Computed values

hydroxylated monoclinic HfO2(-111), with 2.3 terminal OH, 2.3 bridging OH and 2.3 H2O per nm², Zn atom (in C2H5Zn; bonded to C, and to 3 O of the surface) of the adsorbed product of the step O-H* + ZnEt2 → O-ZnEt* + C2H6, coverage 0.76 per nm² by HSE06 ΔSCF on r²SCAN+rVV10 geometries (remark: its lab check passed, but had no case like this; its calibration, in a metal, may not carry over; the product may have lower forms) => Zn 2p3/2 core-level binding energy (CLBE, from the surface's pre-adsorption vacuum level, aligned to one measured peak) 1026.26 eV
TMS-functionalized α-cristobalite SiO$_{2}$(101) with 2.4 O-TMS and 2.4 OH per nm², Zn atom (in a molecule with no bond to the surface; bonded to 2 C) of intact adsorbed ZnEt2, coverage 0.61 per nm² by PBEsol ΔSCF on r²SCAN+rVV10 geometries (remark: its lab check passed, but had no case like this; one of several forms of this termination; its calibration, in a metal, may not carry over) => Zn 2p3/2 core-level binding energy (CLBE, from the surface's pre-adsorption vacuum level, aligned to one measured peak) 1026.68 eV
fluorinated wurtzite ZnO(10-10), with 11.9 F per nm², surface Zn atom (bonded to 3 F and O, and to O of the adsorbate; 1.2 Å below the adsorbate-free surface's top heavy atom) beside intact adsorbed HCOOH, coverage 0.75 per nm² by HSE06 ΔSCF on r²SCAN+rVV10 geometries (remark: its lab check passed, but had no case like this; the surface is metastable, as it has a lower form; its calibration, in a metal, may not carry over; at best metastable, as a reacted form is lower) => Zn 2p3/2 core-level binding energy (CLBE, from the surface's pre-adsorption vacuum level, aligned to one measured peak) 1028.61 eV
β-phase Ga$_{2}$O$_{3}$ (010) facet with a hydroxyl layer of 5.8 terminally bound and 5.8 bridge-bonded OH per nm², Zn atom (bonded to 4 O of the surface) of the adsorbed product of the step O-H* + O-ZnEt* → (O)2Zn* + C2H6 (earlier: ZnEt2 binds at O-H and loses Et as C2H6), coverage 0.73 per nm² by r²SCAN ΔSCF on r²SCAN+rVV10 geometries (remark: its lab check passed, but had no case like this; its calibration, in a metal, may not carry over; the product may have lower forms) => Zn 2p3/2 core-level binding energy (CLBE, from the surface's pre-adsorption vacuum level, aligned to one measured peak) 1027.03 eV
chlorinated α-Al$_{2}$O$_{3}$(0001) surface with 5.1 nm⁻² terminal Cl and 5.1 nm⁻² bridging OH, Zn atom (in C2H5Zn; bonded to C, and to 2 O of the surface) of the adsorbed product of the step O-H* + ZnEt2 → O-ZnEt* + C2H6, coverage 0.73 per nm² by r²SCAN ΔSCF on r²SCAN+rVV10 geometries (remark: its lab check passed, but had no case like this; its calibration, in a metal, may not carry over; the product may have lower forms) => Zn 2p3/2 core-level binding energy (CLBE, from the surface's pre-adsorption vacuum level, aligned to one measured peak) 1028.94 eV
bare (0001)-oriented cobalt surface, Zn atom (in CH3Zn; bonded to C, and to 3 Co of the surface) of reacted ZnMe2 (split into CH3Zn (on Co) and CH3 (on Co)), coverage 1.19 per nm² by RPBE ΔSCF on r²SCAN+rVV10 geometries (remark: its lab check passed, but had no case like this; its calibration, in a metal, may not carry over; other products may be lower) => binding energy of the Zn 2p3/2 photoemission line (zero at the Fermi level, calibrated using one measured line) 1021.12 eV
bare (100)-oriented copper surface, Zn atom (in C2H5Zn; bonded to C, and to 4 Cu of the surface) of the adsorbed product of the step ZnEt2 → ZnEt* + Et*, coverage 0.99 per nm² by PBEsol ΔSCF on r²SCAN+rVV10 geometries (remark: its lab check passed, but had no case like this; its calibration, in a metal, may not carry over; the product may have lower forms) => binding energy of the Zn 2p3/2 photoemission line (zero at the Fermi level, calibrated using one measured line) 1021.15 eV